{"compound": "NbV2B4(112)", "space_group": "Immm, no. 71", "method": "DFT (r2SCAN)", "workfunction [eV]": 4.7}
{"compound": "Y2AsBr2", "space_group": "R-3m", "system": "spin-orbit: if heavy", "method": "phonons alone in r²SCAN, at 300 K", "phonon-limited electrical resistivity at 300 K [μΩ-cm]": 34.98, "electronic mean free path ℓ at T = 300 K from r²SCAN, with any spin–orbit coupling correction included [nm]": 9.0}
{"compound": "FeCrTeO6", "space_group": "P42nm", "method": "DFT (r2SCAN)", "volume [Å3/atom]": 11}
{"compound": "Cs2Sb3Te6", "space_group": "C2/m, no. 12", "system": "temperature: 300", "method": "PET-OMAD, anharmonic (SCPH), on a structure that the potential relaxed and DFT didn't", "static frequency of the softest supercell mode at 300 K from SCPH with an MLIP [cm^-1]": 10, "SCPH static frequency of the lowest cell-doubling phonon at 300 K with an MLIP [cm^-1]": 10, "anharmonicity measure σ including zero-point motion at 300 K from SCPH with a machine-learned potential": 0.36, "F_vib(300 K, SCPH, MLIP) [meV per atom]": -86.8, "SCPH stabilisation temperature with a machine-learned force field [K]": 0.0, "lattice anharmonicity σ at 300 K (SCPH with a machine-learned force field, zero-point effects omitted)": 0.35}
{"compound": "CuInSnS4 thiospinel(110)", "space_group": "Imma, no. 74", "method": "r²SCAN+rVV10", "valence band maximum below the vacuum level [eV]": 5.7}
{"compound": "wurtzstannite Cu2HgGeS4(230)", "method": "DFT (r2SCAN)", "surface energy per unit area [J/m²]": 0.3}
{"compound": "CaGeSe2", "space_group": "Pm, no. 6", "method": "PBEsol, at 300 K with vibrations", "V(300 K) from PBEsol including phonons [Å3/atom]": 24.50}
{"compound": "In3AsS3", "space_group": "R3m, no. 160", "method": "DFT (r2SCAN)", "E_form [eV per atom]": -0.6}
{"compound": "LiSb2Te4", "space_group": "R-3m", "method": "Eliashberg theory (on r²SCAN's linear response, with PBEsol's spin-orbit correction)", "r2SCAN electronic specific heat coefficient γ, including any spin-orbit correction [mJ/(mol K²)]": 9.24, "r2SCAN superconducting critical temperature from the anisotropic Eliashberg equations with any spin–orbit coupling (SOC) correction applied [K]": 0.3, "λ": 0.42, "Tc (isotropic Migdal–Eliashberg) [K]": 0.2, "intrinsic London penetration depth from r²SCAN, with any correction for spin-orbit coupling [nm]": 89, "intrinsic coherence length ξ0 (r²SCAN, SOC-corrected where applicable) [nm]": 2091}
{"compound": "Sr3Sn4", "space_group": "Cmcm, no. 63", "method": "DFT (r2SCAN)", "E_form [eV per atom]": -0.7}
{"compound": "V2Ru3Si", "space_group": "P-3m1, no. 164", "method": "DFT (r2SCAN)", "shear modulus of elasticity [GPa]": 132, "Young's modulus of elasticity [GPa]": 340}
{"compound": "AgMg2AlS4", "space_group": "I-42m, no. 121", "method": "DFT (r2SCAN)", "volume [Å3/atom]": 22}
{"compound": "ErO(NO3)", "space_group": "Aem2", "method": "DFT (r2SCAN)", "bulk modulus [GPa]": 28}
{"compound": "Bi2Fe4O9", "space_group": "Pbam, no. 55", "method": "r²SCAN+U", "phonon mean free path at 50% cumulative lattice thermal conductivity at 300 K (BTE, r2SCAN+U) [nm]": 58.4, "four-phonon contribution to the total scattering rate of heat-carrying phonons at 300 K (BTE, r2SCAN+U) [%]": 15.1, "fraction of bulk lattice thermal conductivity retained at a grain size of 50 nm (300 K, r2SCAN+U) [%]": 57}
{"compound": "K2Sn(BO3)2", "space_group": "R-3m", "method": "DFT (r2SCAN)", "bulk modulus [GPa]": 85}
{"compound": "MgHg12", "space_group": "Im-3, no. 204", "method": "DFT-PBEsol", "bulk modulus [GPa]": 43}